Simulation summary

Cu3Al in Pmmn, free-standing 0.63 nm thick (100) film, with the a axis shorter than b, 3 atomic layers by r²SCAN → Fermi-level DOS per atom 0.374 states/(eV atom)
surface reaction Ru(CO)4(ads) → Ru(CO)3(ads) + CO(ads) on Ru(0001) at an initial CO coverage of 7.9 nm⁻², surface cell area 1.02 nm² by harmonic transition-state theory on RPBE//rev-vdW-DF2 (remark: a ligand is bound by another atom than usual; only an estimate, as no saddle converged; may be too fast, as any rise to the separated fragments isn't counted) → 200 °C forward rate constant, log10(k/s⁻¹) 9.5, 300 °C forward rate constant, log10(k/s⁻¹) 10.0, 400 °C forward rate constant, log10(k/s⁻¹) 10.4
bixbyite indium sesquioxide in Ia-3, Zn–Zr defect pair (Zn_In–Zr_In), charge +1, spin 1/2, on the In site with 6 O at a mean 2.19 Å and the In site with 6 O at a mean 2.19 Å, about C1 symmetry, nucleus: O with 4 In at 2.15 to 2.27 Å, 2.66 Å from the atom with the most spin by HSE → smallest-magnitude principal value of the ¹⁷O hyperfine tensor 1.80 MHz, ¹⁷O HFC principal value A_ii (second largest in magnitude) 2.16 MHz, largest-magnitude principal value of the ¹⁷O hyperfine tensor -41.5 MHz, core-polarization contribution to the ¹⁷O isotropic hyperfine coupling constant 12.4 MHz
HfSi(210) surface step from NH3* + O* to NH2* + OH* (reaction on the Si-terminated slab, bulk cell b < c < a) by r2SCAN+rVV10//rev-vdW-DF2 (remark: the same calculation in rev-vdW-DF2 missed its lab check) → activation energy relative to the separately adsorbed reactants 1.53 eV
wurtzite AlN with Zn on 16.7% of the cation sites and Si on 16.7% of the cation sites, (0001) film at -2% biaxial strain, one quasi-random Al32Zn8Si8N48 cell, lowest unconstrained path found for polarization reversal in 48 formula units by DFT-LDA (remark: not checked against measurements) → transition-state energy for polarization switching, relative to the initial polar state 99.3 meV per formula unit
amorphous Si2N2O surface with 1.7 NH2/nm², 3.4 OH/nm² and 3.4 NH/nm², etch step (*NH)2(*O)SiF + H2O(g) → (*NH)2SiF(OH) + *OH (H2O breaking the Si-O back bond), Si center with initial d(Si–F) = 1.59 Å, d(Si–O) = 1.64 Å and d(Si–N) = 1.69, 1.71 Å, breaking the 1.64 Å bond, cell area 1.18 nm² by RPBE//r2SCAN+rVV10 (remark: not checked against measurements; one patch of a glass that a learned potential made; one site of one small amorphous model; the surface is metastable, as it has a lower form) → reactant adsorption energy (negative if bound) -0.06 eV
In-Ga-Zn oxide (amorphous, 4:2:3 metal atomic ratio), O atom (bonded to 2 In and 1 Ga; 2.96 Å from the defect) at an O vacancy with one H 2.7 Å away (charge -1; as H on metal; the missing O was bonded to 1 In, 1 Ga and 1 Zn; the metals nearest to the vacant site are Zn at 1.8 Å, In at 1.8 Å, In at 2.8 Å, In at 2.9 Å and Ga at 3.1 Å) by HSE06 on r2SCAN geometries (remark: such values missed their lab check; a learned potential made the glass; metals trap two of the electrons, and in HSE06 such forms are almost never as stable as charge +1) → C_Q (e²qQ/h) of ¹⁷O 5.89 MHz
interstitial H near the SiO2/Si(001) interface, bonded to 2 Si (charge +1) or 1 Si (charge -1), 1.2 Å into Si from interface 1 by TASK (remark: one site in one model; the same calculation in HSE06 missed its lab check) → effective U for charge state 0 -0.13 eV
indium gallium zinc oxide (InGaZnO4) in P2/m, W at the In position, Ga and Zn ordered in rows, charge +1, spin 1, on the In site with 6 O at a mean 2.19 Å, about C2h symmetry, nucleus: W with 6 O at 2.02 to 2.13 Å, part of the defect and with the most spin by PBEsol on HSE06 geometries (remark: sensitive to the k-mesh) → site spin magnetisation (Voronoi-cell integration) 1.325 electrons
the reaction Ti(CH3)* → Ti* + CH3* on Si/Ti-terminated C54-TiSi2(131) (axes a < b < c) by rev-vdW-DF2 → transition-state Ti–C bond length for the bond being broken 2.41 angstrom, imaginary frequency of the transition state (magnitude, rigid slab) 166 cm^-1, q_ads(TS), net Bader charge 0.45 e, zero-point vibrational energy correction to the forward reaction barrier 0.00 eV
ZnF2(110) with an extra ZnF2 formula unit, ligand transfer F* + HCl → Cl* + HF, which hands Cl to the added Zn atom (originally bonded to 5 F), 1.65 nm² surface cell by RPBE//r2SCAN+rVV10 (remark: not checked against measurements) → energy of the most strongly bound state found relative to the separated reactants -1.11 eV
the aqueous conversion of [Sc(H3SiO4)2(H2O)4]⁺ (octahedral, singlet, ligand bound by 2 O, protonated at O ×6) to [Sc(H3SiO4)2(H2O)5]⁺ (pentagonal bipyramidal, singlet, ligand bound by 2 O, protonated at O ×6), balanced by liquid water; ligand, in any protonation state: silicate by LC-ωPBE-D3(BJ)/SMD//B3LYP-D4 with no outer waters (remark: not checked against measurements) → change in standard Gibbs free energy at 25 °C 24.3 kJ mol⁻¹
C on Hf's site near the interface of monoclinic HfO2(001) on amorphous SiO2, distance from interface 2 into m-HfO2: 0.4 Å, site bonded to 7 oxygen atoms by TASK (remark: one site in one model; includes a wider rearrangement of the stack; involves a charge at which the stack's own anions bond to each other; the same calculation in HSE06 missed its lab check) → effective U for charge state +1 -0.10 eV
gas-phase abstraction Ta((CH3)3CN)(N(CH3)2)3 + CH3 → Ta((CH3)3CN)(CH3NCH2)(N(CH3)2)2 + CH4 by ωB97X-D3(BJ) → S(TS) − S(separated reactants) at 298 K and 1 bar on the doublet spin surface -127.9 J/(mol K), vibrational zero-point component of Δ‡H on the doublet PES referenced to the separated reactants -2.6 kJ mol⁻¹
HfO2 on In2O3 (both amorphous), O atom (bonded to 1 S at 1.64 Å and 2 Hf at 2.10 to 2.29 Å; bonded to the added S; 1.7 Å into the amorphous HfO2 from the interface) at an O vacancy with added S (charge +2; 2.6 Å into the amorphous HfO2 from the interface) in a stack by HSE06 ΔSCF (remark: atoms' shifts narrowly missed their lab check; one small model of the interface; includes a wider rearrangement of the stack; includes this model's interface dipole) → O 1s BE shift (reference: mean peak position inside the amorphous In2O3, defect absent) 1.99 eV
A-lanthanum(III) oxide, F–Si defect pair (F_O–Si_La), charge state 0, at the O site coordinated by 4 La at 2.37–2.45 Å by r²SCAN → 2-atom average of the O net atomic charge (Bader) at 4.0 Å from the defect center -1.37 e, O Bader charge (one atom, 4.1 Å from the defect center) -1.44 e, 2-atom average of the La net atomic charge (Bader) at 4.1 Å from the defect center 2.07 e, 2-atom average of the La net atomic charge (Bader) at 4.6 Å from the defect center 2.09 e, 2-atom average of the La net atomic charge (Bader) at 5.4 Å from the defect center 2.08 e
(111)-oriented bixbyite-phase Y2O3 with HBr adsorbed on its previously bare surface at an areal density of 1.5 nm⁻², 1.94 nm² surface cell by r2SCAN+rVV10 → avg. Bader partial charge prior to modification, surface O binding 1 added H -1.44 e, mean net atomic charge (Bader) after modification, surface O with 1 added H neighbors -1.36 e, initial mean bond distance to back-bonded Y neighbours, intact bonds, for surface O that takes up 1 added H 2.198 angstrom, mean bond distance from surface O carrying 1 added H to its back-bonded Y neighbors, intact bonds, after modification 2.413 angstrom
anatase titanium(IV) oxide in I4_1/amd, Fe at the Ti position, net magnetization 5 μB (q = -1), 4 μB (q = -2) by HISS → configuration coordinate displacement ΔQ for the -1/-2 transition 1.10 amu^½ Å, max. atomic displacement, -1/-2 0.08 angstrom
bare (110)-oriented tungsten surface, C atom (bonded to 3 H and Si; one of 5 alike) of intact adsorbed SiMe3(NHSiMe3), adsorbed at an areal density of 0.88/nm² by RPBE ΔSCF on r2SCAN+rVV10 geometries (remark: not checked against measurements; at best metastable, as a reacted form is lower; the hole is probably overscreened in this small cell; a charge-transfer final state, so the main line may lie higher) → core-level C 1s binding-energy shift (relative to C bonded to 3 H and Si in gaseous SiMe3(NHSiMe3), after adding the adsorbate-free surface's work function) 0.16 eV
reaction AlCpI2* → AlI2* + (Cp)* on Al/Cu-terminated η2-CuAl(001) (axes b < c < a) by r2SCAN+rVV10//rev-vdW-DF2 (remark: the same calculation in rev-vdW-DF2 missed its lab check) → TS energy vs. gas-phase reactant -1.73 eV
hydroxylated α-cristobalite SiO2(101) (single silanols, 4.9 OH/nm²), band of the O-H stretch of hydrogen-bonded OH bonded to Si (2 modes per cell) at the reacting site after the step Hf-O-H* + SiH(NMe2)3 → Hf-O-SiH(NMe2)2* + HNMe2 (earlier: HfCl4 binds at O-H and loses Cl as HCl, then H2O replaces the grafted group's Cl with OH, releasing HCl (three times)), cell area 1.6 nm² by r2SCAN+rVV10 (remark: such values missed their lab check in r2SCAN+rVV10; the product may have lower forms) → position of the band's lowest-lying mode in the harmonic approximation 3190 cm^-1, harmonic vibrational frequency of the band's highest mode 3211 cm^-1, harmonic frequency (E ⊥ surface) 3211 cm^-1, harmonic frequency for in-plane polarization 3190 cm^-1
aqueous cleavage of the Ge-O bond of Ge(GeH3)(OH)2-OGeH3 (a cluster model of germanium's native oxide) by H2O2 (keeping its O-O bond), explicit solvation by 3 further H2O, 1 mol dm⁻³ etchant, by an associative mechanism by ωB97M-V/C-PCM//B3LYP-D4 (remark: this method missed its lab check) → activation free energy at 25 °C (largest rise from the reactants or any earlier minimum) 76.3 kJ mol⁻¹, common logarithm of the transition-state theory (TST) rate per bond per second in 1 molar etchant at 25 °C -0.6
Si-Si bond cleavage in SiH(SiH3)2-SiH3 (a cluster model of silicon) by HF2⁻ in aqueous solution, 1 explicit waters beyond the reactants, c(etchant) = 1 mol/L, associative by r2SCAN-D4/SMD//B3LYP-D4 (remark: this method missed its lab check; the change with temperature is unreliable; rough, as its top isn't a saddle; with so few waters the barrier may be far off) → common logarithm of the transition-state theory (TST) rate per bond per second in 1 molar etchant at 80 °C -6.4
gaseous TaF3(NH2), name: amidotrifluorotantalum by G0W0@ωB97X-D3(BJ)//ωB97X-D3(BJ) (remark: not checked against measurements) → binding energy of occupied level 1, counted from the highest, with levels of like energy grouped 7.7 eV, binding energy of occupied level 2, counted from the highest, with levels of like energy grouped 11.0 eV, binding energy of occupied level 3, counted from the highest, with levels of like energy grouped 14.4 eV, binding energy of occupied level 4, counted from the highest, with levels of like energy grouped 14.8 eV, binding energy of occupied level 5, counted from the highest, with levels of like energy grouped 15.1 eV, binding energy of occupied level 6, counted from the highest, with levels of like energy grouped 15.7 eV
amorphous In-Ga-Zn oxide (In:Ga:Zn = 2:3:1), In atom (neighbours O at 2.06, 2.07, 2.07, 2.09 and 2.43 Å; nearest metal Ga at 2.94 Å; 2.76 Å from the defect) at interstitial H (charge +1; as a hydroxyl; nearest metals In at 2.5 Å, In at 2.6 Å, In at 2.8 Å, In at 2.9 Å and Ga at 3.1 Å) by LAK ΔSCF on r2SCAN geometries (remark: not checked against measurements; a learned potential made the glass; without the cell's charged background, about 0.2 eV higher per unit of positive charge) → ΔBE(In 3d) relative to the In mean in the defect-free film 0.15 eV
monoclinic zirconium oxide in P2_1/c, Ge–Y defect pair (Ge_Zr–Y_Zr), charge -1, atom: Ge with 6 O at 1.85 to 2.11 Å, part of the defect by PBEsol ΔSCF on r2SCAN geometries (remark: such values missed their lab check) → Ge 2p core-level binding energy shift relative to substitutional Ge on the Zr site in charge state 0 -0.23 eV
gas-phase ion-pair formation e⁻ + Mg(NH2)(NHtBu) → Mg(NHtBu)⁺ (rearranged) + NH2⁻ + e⁻ by ωB97M-V//ωB97X-D3(BJ) (remark: not checked against measurements) → thermochemical onset at 0 K 9.53 eV
reaction SiCl4* → SiCl3* + Cl* on Co/Si-terminated CoSi(100) precovered with 6.8 Cl per nm², surface cell area 1.17 nm² by optB88-vdW//rev-vdW-DF2 (remark: the same calculation in rev-vdW-DF2 missed its lab check on clean surfaces' barriers; the surface itself rearranges; the layer rearranges into a higher form than its reference, and a lower one may exist; DFT didn't follow the whole path) → E_a from the adsorbed reactant 1.86 eV, TS energy vs. gas-phase reactant 1.34 eV
gaseous SiEtCl2, name: dichloro(ethyl)silicon by binary-encounter-Bethe (BEB) theory on G0W0 levels//ωB97X-D3(BJ) (remark: not checked against measurements) → electron energy at which the ionization cross section peaks 68 eV
alpha-Al2O3 in R-3c, Bi on Al's site, charge +1, spin 1/2, about C3 symmetry by r2SCAN on HSE06 geometries → total aluminum spin population -0.01 electrons, total bismuth spin population 0.24 electrons, total oxygen spin population 0.77 electrons
Fd-3m diamond containing 5.5×10²¹ cm⁻³ of substitutional In (3.12% of all C sites), neutral dopants in a periodic supercell, undoped r2SCAN lattice parameters, without SOC by LAK on r2SCAN geometries (remark: not checked against measurements; its carriers are neither clearly free nor bound; the valence band edge is ill-defined) → calculated band center of the second-lowest in-gap dopant band relative to E_VBM 0.89 eV, calculated E − E_V at the bottom of the second-lowest in-gap impurity band 0.45 eV, calculated upper band edge of the 2nd-lowest gap impurity band above the VB edge 1.60 eV, filling fraction of the second-lowest in-gap impurity band 76 %, localisation on In of the next-to-lowest impurity band in the gap 26 %, weight on atoms neighboring In of the second-lowest impurity band in the band gap 37 %
gallium monoarsenide (GaAs) in F-43m, Ni interstitial at the Ga-core Lomer dislocation, Burgers vector 1/2⟨110⟩, line along ⟨110⟩, glide plane (001), core structure: 5/7 ring, one defect per 16.0 Å of line by r²SCAN (remark: the crystal between the cell's cores is strongly sheared) → shortest interatomic distance from Ni in the bulk crystal (charge state 0) 2.39 angstrom, Löwdin charge of Ni in the bulk, charge state 0 0.48 e, V_rel in bulk (charge state 0) 7.4 Å3